DFT results

compound  system  method  remark  result
Zr substituting for Al at the (112)[1-10] symmetric tilt grain boundary in θ-CuAl2  substituting on the most open Al site, one solute atom per 0.83 nm²  r2SCAN  not checked against measurements  bulk-to-segregation-site energy difference for the solute, substitutional in bulk CuAl2 as reference (negative = exothermic segregation) -0.01 eV
P substituting for Cu at the metastable form of the coincidence interface of Al-terminated θ-CuAl2(001) with N-terminated WC-type TaN(0001)  1 solute per 1.08 nm², 3:15 surface unit cell match, twist angle 15°, TaN strain 0.1% and -3.7%  PBEsol  not checked against measurements; an idealized interface, with no sites tried inside the TaN; the clean interface may be only metastable; a lower structure may exist  ΔE_seg for the lowest-energy segregation site, bulk CuAl2 substitutional reference (negative = attractive) -0.97 eV